DFT results

## tetragonal Pd5Mn2Sb (palladium manganese antimonide) [I4/mmm, No. 139]
PBEsol+SOC results
remark: not the ground state
calculated band gap: 0.0 eV

## monoclinic Pb2LaBiO6 (lead lanthanum bismuth oxide) [C2/m, No. 12]
GW (G0W0@r2SCAN) results
calculated band gap: 2.8 eV

## C17H10FN3O2 [P-1], at 4.5 GPa
HSE06+D3(BJ) results
remark: doubtful: the cell isn't fully relaxed
calculated band gap: 3.0 eV

## rhombohedral Fe-Ir-Pd compound Fe2Ir2Pd3 [R3m, No. 160]
HSEsol results
calculated band gap: 0.0 eV

## Li14Mn2O9 [P-3], +3% biaxial strain in the (0001) plane, other dimensions held
AM05 results
calculated band gap: 1.7 eV

## Ca2VO4 [I4/mmm], on the lattice of Sr2VO4
DFT-HSE06 results
calculated band gap: 0.0 eV

## PbZnTe2 [R3m], -1% biaxial strain in the (0001) plane
HSE06+D3 results
calculated band gap: 1.2 eV

## tetragonal Sr-Pd-Pb compound SrPd2Pb2 [P4/nmm, No. 129]
DFT-HSE06 results
calculated band gap: 0.0 eV